crystal & symmetry & theory & result \\
\hline
Ag$_2$EuSiSe$_4$ & I222, no. 23 & r²SCAN+rVV10 & separation of the two highest valence bands in the VBM spin channel 0.00 eV \\
C$_{22}$H$_{16}$CuN$_{10}$O$_6$ & P$\bar{1}$, no. 2 & r²SCAN+rVV10 & separation of the two highest valence bands in the VBM spin channel 0.14 eV; energy separation between the spin-up and spin-down valence-band maxima 0.13 eV \\